Crystal & Symmetry & Method & Calculated bandgap energy [eV] \\
\hline
La6Cu2Ag & Immm & DFT (r2SCAN) & 0.00 \\
Ba2MgIn3 & Fmmm & DFT (r2SCAN) & 0.00 \\
C4H4ClCuN2S & P-1 & hybrid DFT (HSE06) & 2.16 \\
LaPdPtGa & P-6m2 & DFT (r2SCAN) & 0.00 \\
K2MnSnBr6 & R-3 & hybrid DFT (HSE06) & 3.25 \\
C19H15BrN2O & P-1 & hybrid DFT (HSE06) & 2.49 \\
RePO5 & C2/c & hybrid DFT (HSE06) & 1.06 \\
C12H12Br2CdN4O6 & Fdd2 & hybrid DFT (HSE06) & 2.87 \\
NaBiSeS & R3m & hybrid DFT (HSE06) & 1.93 \\
Mn2AsO6 & P321 & hybrid DFT (HSE06) & 0.56 \\
C19H15NO5 & P-1 & r2SCAN+rVV10 & 3.28 \\
Ca2ScGaSe5 & Cmc2_1 & hybrid DFT (HSE06) & 2.23 \\